DFT results

## monoclinic C8H8Br2N4O2Re (space group C2/c)
r2SCAN+rVV10 results
NN N–H separation: 1.02 Å
NN C–H separation: 1.08 Å
NN C–O separation: 1.16 Å
NN C–N separation: 1.33 Å
NN Re–C separation: 1.90 Å
NN Re–Br separation: 2.53 Å

## trigonal Cu3FrO2 (space group P-3m1)
r²SCAN results
electron eff. mass (ab plane): 0.79 m0
electron mass parallel to the c-axis: 4.5 m0

## trigonal Cr2InK3Cl9 (space group P-3m1)
r2SCAN+U+rVV10 results
mean Bader effective charge Q_B of K: 0.90 e
mean Bader effective charge Q_B of In: 1.39 e
mean Bader effective charge Q_B of Cr: 1.34 e
mean Bader effective charge Q_B of Cl: -0.75 e

## triclinic VFeLaCaO6 (space group P1)
HSE results
magnitude of the largest Fe magnetic moment within atomic spheres: 3.98 μB
magnitude of the largest V magnetic moment within atomic spheres: 0.77 μB
magnitude of the largest O magnetic moment within atomic spheres: 0.10 μB

## tetragonal ZnIr2Ge (space group P4/mmm)
r²SCAN results
Im ε_inter at ħω = 3 eV: 16
Im ε_inter at ħω = 5 eV: 8.6

## monoclinic FeCu2Ba2O6 (space group C2/m)
r2SCAN+U results
mean Bader effective charge Q_B of Ba: 1.58 e
mean Bader effective charge Q_B of Cu: 0.98 e
mean Bader effective charge Q_B of Fe: 1.96 e
mean Bader effective charge Q_B of O: -1.18 e

## tetragonal AlZn4Ni15 (space group P4/mmm)
r²SCAN results
formation energy per atom: -0.17 eV per atom

## tetragonal YLaSb2O8 (space group I-4)
r²SCAN results
NN Sb–O separation: 1.89 Å
NN Y–O separation: 2.36 Å
NN La–O separation: 2.45 Å

## orthorhombic Cu4Ni3Y2 (space group Fmmm)
r²SCAN results
Im ε_inter at ħω = 3 eV: 13
Im ε_inter at ħω = 5 eV: 7.2

## orthorhombic YbRb2Te2 (space group Ibam)
r2SCAN+rVV10 results
volume: 44.6 Å^3/atom

## orthorhombic SnInY4O (space group Cmcm)
r²SCAN results
total spin moment (SOC included): 0.77 μB per formula unit

## orthorhombic Ni4CoMn (space group Pmmm)
r²SCAN results
remark: metallic, and in good metals electrons carry most of the heat
B/G: 2.09
speed of sound (longitudinal): 5.97 km s⁻¹
shear wave velocity: 3.23 km s⁻¹
mean sound velocity v_m: 3.60 km s⁻¹
Θ_D: 481 K
minimum phonon thermal conductivity: 1.4 W m⁻¹ K⁻¹

## CaAu2Sb (space group Fm-3m)
r²SCAN results
volume: 21.9 Å^3/atom

## orthorhombic HfBa2SeS3 (space group Immm)
r2SCAN+rVV10 results
m_e* (DOS): 0.86 m0
N_C (300 K): 2e+19 cm⁻³
ΔE to next CB: 0.88 eV
m_h: 0.98 m0
DOS effective mass m*_DOS (holes): 2.2 m0
N_V (300 K): 8.3e+19 cm⁻³

## Y3Mn2Fe7 (space group R-3m)
r²SCAN results
mean Bader effective charge Q_B of Y: 1.49 e
mean Bader effective charge Q_B of Mn: -0.15 e
mean Bader effective charge Q_B of Fe: -0.60 e

## La2Pd2Pt6Sb (space group Amm2)
r²SCAN results
volume: 19.9 Å^3/atom